Calculated properties

## tetragonal Cu3In4Ti in P4/mmm, #123
DFT-r2SCAN results
volume: 17.4 Å³ per atom